Mobile electrons in barium ditelluride (I4/mcm, no. 140) was studied in r2SCAN with spin–orbit coupling (remark: The undoped crystal's own electrons and holes change the coefficient by 10 μV/K or more up to 10¹⁸ per cm³ at 600 K and up to 10¹⁹ at 900 K, and the second set's often at heavier doping and lower temperature too. Those values hang on the gap, and on giving electrons and holes the same relaxation time. r2SCAN usually makes a gap too narrow. HSE06 gives these bands a gap of 1.06 eV), where its Seebeck coefficient S at T = 900 K and doping concentration 1e+18 cm⁻³ equals -157 μV/K, its Seebeck coefficient S at T = 900 K and doping concentration 1e+19 cm⁻³ equals -500 μV/K, its Seebeck coefficient S at T = 900 K and doping concentration 1e+20 cm⁻³ equals -354 μV/K and its Seebeck coefficient S at T = 900 K and doping concentration 1e+21 cm⁻³ equals -171 μV/K.